Calculated properties

- Mg on Ga's site near the interface of amorphous HfO2 on amorphous InGa3Zn2O8, 0.5 Å into the amorphous InGa3Zn2O8 from interface 2, at a site bonded to 4 O: r2SCAN (remark: one site in one model; a metastable level in HSE06; involves a charge at which the stack's own anions bond to each other; the same calculation in HSE06 missed its lab check) defect level (+1/0) above E_V of a-InGa3Zn2O8 0.67 eV
- nitrogen on the oxygen site near the interface of a-Al2O3 on a-InGa3Zn2O8, site in the amorphous Al2O3 film, 5.2 Å off interface 1, CN = 4 (Al): HISS (remark: one site in one model; includes a wider rearrangement of the stack; not converged with the cell's size; the same calculation in HSE06 missed its lab check) defect level (+5/+3) above E_V of a-InGa3Zn2O8 2.01 eV, defect level (+3/+1) above E_V of a-InGa3Zn2O8 2.42 eV